With r2SCAN+rVV10, we obtain for C₁₂H₂₄Br₂CaN₆O₇ (C2, #5) a slope of E_g versus pressure of 38.1 meV/GPa, a calculated band gap volume deformation potential of -0.65 eV, a calculated direct-gap volume deformation potential a_V of 0.69 eV and a bulk modulus of 16.9 GPa. Calculations on Cs₂TiF₆ (Fm-3m, #225) with DFT (r2SCAN) yield a slope of E_g versus pressure of 16.2 meV/GPa, a calculated band gap volume deformation potential of -0.28 eV, a calculated direct-gap volume deformation potential a_V of -0.30 eV and a bulk modulus of 17.4 GPa. Calculations on TiV₃(PO₄)₆ (R3, #146) with r2SCAN+U yield a slope of E_g versus pressure of 5.3 meV/GPa, a calculated band gap volume deformation potential of -0.33 eV, a calculated direct-gap volume deformation potential a_V of -0.30 eV and a bulk modulus of 62.5 GPa. Calculations on Si₃As₄ (P-43m, #215) with DFT (r2SCAN) yield a slope of E_g versus pressure of -36.4 meV/GPa, a calculated band gap volume deformation potential of 2.40 eV, a calculated direct-gap volume deformation potential a_V of 1.69 eV and a bulk modulus of 65.9 GPa. With DFT (r2SCAN), we obtain for LiSbF₆ (R-3, #148) a slope of E_g versus pressure of 28.6 meV/GPa, a calculated band gap volume deformation potential of -0.46 eV, a calculated direct-gap volume deformation potential a_V of -0.79 eV and a bulk modulus of 16.0 GPa. Calculations on CuCrF₆ (R-3, #148) with r2SCAN+U yield a slope of E_g versus pressure of 7.4 meV/GPa, a calculated band gap volume deformation potential of -0.39 eV, a calculated direct-gap volume deformation potential a_V of -0.16 eV, a logarithmic volume derivative of the magnetic moment of -0.06 and a bulk modulus of 52.2 GPa. With r2SCAN+rVV10, we obtain for C6H4Cu2N2S2 (Ama2) a slope of E_g versus pressure of -75.3 meV/GPa, a calculated band gap volume deformation potential of 2.83 eV, a calculated direct-gap volume deformation potential a_V of 2.75 eV and a bulk modulus of 37.6 GPa. Calculations on LiCuO₂ (C2/m, #12) with DFT (r2SCAN) yield a slope of E_g versus pressure of -3.0 meV/GPa, a calculated band gap volume deformation potential of 0.23 eV, a calculated direct-gap volume deformation potential a_V of -0.08 eV and a bulk modulus of 76.1 GPa. Calculations on Hf₂Pd₂AlBi (I-42d, #122) with DFT (r2SCAN) yield a slope of E_g versus pressure of 8.2 meV/GPa, a calculated band gap volume deformation potential of -1.02 eV, a calculated direct-gap volume deformation potential a_V of -1.02 eV and a bulk modulus of 125 GPa. Calculations on Hf₂TiS₆ (C2/m, #12) with r2SCAN+rVV10 yield a slope of E_g versus pressure of -133 meV/GPa, a calculated band gap volume deformation potential of 4.05 eV, a calculated direct-gap volume deformation potential a_V of 4.07 eV and a bulk modulus of 30.5 GPa. Calculations on AgSbSeS (R3m, #160) with r2SCAN+rVV10 yield a slope of E_g versus pressure of -19.6 meV/GPa, a calculated band gap volume deformation potential of 0.69 eV, a calculated direct-gap volume deformation potential a_V of 2.26 eV and a bulk modulus of 35.2 GPa. Calculations on MnSO₃·3H₂O (P2₁2₁2₁, #19) with r2SCAN+U+rVV10 yield a slope of E_g versus pressure of 34.2 meV/GPa, a calculated band gap volume deformation potential of -1.62 eV, a calculated direct-gap volume deformation potential a_V of -1.60 eV, a logarithmic volume derivative of the magnetic moment of 0.01 and a bulk modulus of 47.5 GPa. With r2SCAN+U, we obtain for ZnCo₂SbO₆ (P1, #1) a slope of E_g versus pressure of -2.2 meV/GPa, a calculated band gap volume deformation potential of 0.36 eV, a calculated direct-gap volume deformation potential a_V of 0.18 eV, a logarithmic volume derivative of the magnetic moment of 0.31 and a bulk modulus of 166 GPa. Calculations on SrAg₂SeS (I4cm, #108) with r2SCAN+rVV10 yield a slope of E_g versus pressure of 27.6 meV/GPa, a calculated band gap volume deformation potential of -1.33 eV, a calculated direct-gap volume deformation potential a_V of -1.65 eV and a bulk modulus of 48.1 GPa. With r2SCAN+U, we obtain for NASICON-type Na₄Fe₂(PO₄)₃ a slope of E_g versus pressure of 1.8 meV/GPa, a calculated band gap volume deformation potential of -0.18 eV, a calculated direct-gap volume deformation potential a_V of -0.18 eV, a logarithmic volume derivative of the magnetic moment of 0.01 and a bulk modulus of 96.5 GPa. With DFT (r2SCAN), we obtain for ZrNiIrAl (F-43m, #216) a slope of E_g versus pressure of -0.8 meV/GPa, a calculated band gap volume deformation potential of 0.16 eV, a calculated direct-gap volume deformation potential a_V of 0.39 eV, a logarithmic volume derivative of the magnetic moment of 0.91 and a bulk modulus of 192 GPa. With r2SCAN+U, we obtain for SrCa2VF8 (P2/m) a slope of E_g versus pressure of -3.8 meV/GPa, a calculated band gap volume deformation potential of 0.31 eV, a calculated direct-gap volume deformation potential a_V of 0.20 eV, a logarithmic volume derivative of the magnetic moment of 0.03 and a bulk modulus of 82.0 GPa. With DFT (r2SCAN), we obtain for MgCoCrS₄ (Imma, #74) a slope of E_g versus pressure of -8.1 meV/GPa, a calculated band gap volume deformation potential of 0.77 eV, a calculated direct-gap volume deformation potential a_V of 1.23 eV, a logarithmic volume derivative of the magnetic moment of 0.36 and a bulk modulus of 95.2 GPa. Calculations on ThRu₄P₁₂ (Im-3, #204) with DFT (r2SCAN) yield a slope of E_g versus pressure of -1.2 meV/GPa, a calculated band gap volume deformation potential of 0.21 eV, a calculated direct-gap volume deformation potential a_V of 2.93 eV and a bulk modulus of 178 GPa. Calculations on Ba₂VO₃(PO₄) (Cm, #8) with DFT (r2SCAN) yield a slope of E_g versus pressure of 16.6 meV/GPa, a calculated band gap volume deformation potential of -0.76 eV, a calculated direct-gap volume deformation potential a_V of -0.79 eV and a bulk modulus of 46.1 GPa. Calculations on C₁₄H₁₂CuN₈S₂ (C2/c, #15) with r2SCAN+rVV10 yield a slope of E_g versus pressure of -55.6 meV/GPa, a calculated band gap volume deformation potential of 0.85 eV, a calculated direct-gap volume deformation potential a_V of 0.90 eV and a bulk modulus of 15.4 GPa. With DFT (r2SCAN), we obtain for LaSbO₄ (P2₁/c, #14) a slope of E_g versus pressure of 39.4 meV/GPa, a calculated band gap volume deformation potential of -2.72 eV, a calculated direct-gap volume deformation potential a_V of -2.72 eV and a bulk modulus of 69.0 GPa. With DFT (r2SCAN), we obtain for Mg₃HfZr₂N₆ (C2/m, #12) a slope of E_g versus pressure of -8.3 meV/GPa, a calculated band gap volume deformation potential of 1.58 eV, a calculated direct-gap volume deformation potential a_V of 1.97 eV and a bulk modulus of 191 GPa. With DFT (r2SCAN), we obtain for YP₇ (P2₁/c, #14) a slope of E_g versus pressure of -29.1 meV/GPa, a calculated band gap volume deformation potential of 1.83 eV, a calculated direct-gap volume deformation potential a_V of 0.97 eV and a bulk modulus of 63.0 GPa. With DFT (r2SCAN), we obtain for BaSnTeO₆ (P-31c, #163) a slope of E_g versus pressure of 52.7 meV/GPa, a calculated band gap volume deformation potential of -4.55 eV, a calculated direct-gap volume deformation potential a_V of -4.24 eV and a bulk modulus of 86.2 GPa. Calculations on Ta₃Sb(PO₄)₆ (R3, #146) with DFT (r2SCAN) yield a slope of E_g versus pressure of -10.0 meV/GPa, a calculated band gap volume deformation potential of 0.55 eV, a calculated direct-gap volume deformation potential a_V of 0.50 eV and a bulk modulus of 55.0 GPa. Calculations on Bi₂Cu₂O₂TeSe (P4mm, #99) with DFT (r2SCAN) yield a slope of E_g versus pressure of 54.2 meV/GPa, a calculated band gap volume deformation potential of -4.25 eV, a calculated direct-gap volume deformation potential a_V of -4.71 eV and a bulk modulus of 78.4 GPa. With r2SCAN+U+rVV10, we obtain for WTeCl₉ (P-1, #2) a slope of E_g versus pressure of -78.8 meV/GPa, a calculated band gap volume deformation potential of 1.07 eV, a calculated direct-gap volume deformation potential a_V of 1.23 eV, a logarithmic volume derivative of the magnetic moment of -0.02 and a bulk modulus of 13.6 GPa. Calculations on Li2ZnCl4 (Fd-3m) with DFT (r2SCAN) yield a slope of E_g versus pressure of 62.9 meV/GPa, a calculated band gap volume deformation potential of -2.27 eV, a calculated direct-gap volume deformation potential a_V of -2.27 eV and a bulk modulus of 36.1 GPa. Calculations on SrGa₂(SeO₃)₄ (P-1, #2) with DFT (r2SCAN) yield a slope of E_g versus pressure of -18.3 meV/GPa, a calculated band gap volume deformation potential of 1.07 eV, a calculated direct-gap volume deformation potential a_V of 1.00 eV and a bulk modulus of 58.7 GPa. With DFT (r2SCAN), we obtain for CuScSeS (C2/m, #12) a slope of E_g versus pressure of -36.9 meV/GPa, a calculated band gap volume deformation potential of 2.47 eV, a calculated direct-gap volume deformation potential a_V of 1.78 eV and a bulk modulus of 67.1 GPa. Calculations on BaLaAgTeS₂ (Cmcm, #63) with r2SCAN+rVV10 yield a slope of E_g versus pressure of 36.8 meV/GPa, a calculated band gap volume deformation potential of -1.31 eV, a calculated direct-gap volume deformation potential a_V of -1.48 eV and a bulk modulus of 35.5 GPa.